First-principles data

Formula & Symmetry & Method & Energy difference ΔE with respect to the C2221 phase [meV/atom] \\
\hline
SiSe$_{2}$ & P$\bar{3}$m1, no. 164 & r²SCAN+D3(BJ) & -38.68 \\